Calculated properties

crystal	space group	method	longitudinal speed of sound in a polycrystal [km/s]	transverse speed of sound in a polycrystal [km/s]	elastic Debye temperature [K]	measured
rock-salt silver(I) bromide	Fm3̄m	GFN1-xTB (tight binding)	3.341	1.322	152.2	longitudinal speed of sound 3.06 km/s (low temperature, LA phonon velocity near zone centre), Debye temperature 140 K (calorimetric, fit at T near theta/2)
BaSrMg₄Sb₄	C2/m	PBEsol	4.141	2.445	257.6	-